- L12 Ni3Si(311) slab, 5.2 Å film: LDA (remark: doubtful: it includes the strain energy of another functional's geometry) surface energy γ 2.88 J m-2
- RhCoZnAl (F-43m), (110) surface, 8.2 Å film: r2SCAN average nearest-neighbor distance 2.508 Å, film thickness (nucleus to nucleus) 6.646 Å, closest atom–atom distance 2.491 Å
- Zn4Ag(110) slab (I4/m, tetragonal), 13.0 Å film: HSE06 average DOS within approximately ±0.2 eV of the Fermi level 0.274 states/eV per atom
- V4SeS7 (P3m1, trigonal): r2SCAN+D3(BJ) average DOS within approximately ±0.4 eV of the Fermi level 0.576 states/eV per atom, spin polarization near the Fermi level 68.91 %, maximum spin magnetic moment on a single atom 1.218 μ_B
- Nb2Ru3In (P4/mmm), neutral Nb-on-In antisite, 24-atom cell: HSE06 average DOS within approximately ±0.4 eV of the Fermi level 0.813 states/eV per atom
- HfTiN2 (I41/amd): r2SCAN R(589 nm) 84.11 %, optical constant n at 589 nm 0.405, optical constant n at 193 nm 2.396, optical constant k at λ = 193 nm 1.439
- Zn3Hg2S5(100) slab (Imm2, orthorhombic), 7.8 Å film: r2SCAN E_vac − E_VBM 6.17 eV
- SrAg3Al2 (Cmcm), neutral N interstitial, 24-atom cell: HSE06 average DOS within approximately ±0.4 eV of the Fermi level 0.288 states/eV per atom